At the DFT-HSE06 level, Bᵢ in quartz (SiO₂) [P3₂21, trigonal] (charge +2, spin 1/2, about C1 symmetry, nucleus: B with 3 O at 1.48 to 1.54 Å and 1 Si at 2.33 Å, part of the defect and with the most spin) (remark: this charge is never the stable one; in a test radical the isotropic part was over 25% off the all-electron value) shows an isotropic ¹¹B hyperfine coupling a of 659 MHz and an axial ¹¹B hyperfine coupling b (A∥ = a + 2b) of 42.0 MHz.